Crystal, Symmetry, Functional, Mean density of states in a window of roughly ±0.4 eV centred on EF [states/eV per atom]
AlZnTi2, P4/mmm, WC, 0.948